Simulation summary

According to AM05, Cu_{Au} (next to 11 Au and 1 Ir) in IrAu₈ [I4/mmm] (Cu doping level: 12.5%) has a mean density of states in a window of roughly ±0.4 eV centred on E_F of 0.557 states/eV per atom.
According to PBEsol, NaLi₂LaP₂(112̄0) [P3̄m1] (t_film = 8.6 Å) has an E_vac − E_VBM of 3.71 eV.